{"compound": "Li8Sn", "space_group": "I4/mmm", "method": "optB88-vdW", "density of states N(E) averaged over approximately EF ± 0.2 eV [states/eV per atom]": 0.362}